Calculated properties

ScSbSe3 [R3m] was studied in HSE06, where its theoretical band gap equals 1.14 eV.
Within r2SCAN, intermetallic TiTaMo [I4mm] is found to have a theoretical band gap of 0.00 eV.
Si2Se [Cmcm] (start: HSE06) was studied in GW (G0W0@HSE06), where its theoretical band gap equals 1.04 eV.
Ag2HgGeTe2S2 [P1] was studied in r2SCAN, where its theoretical band gap equals 0.49 eV.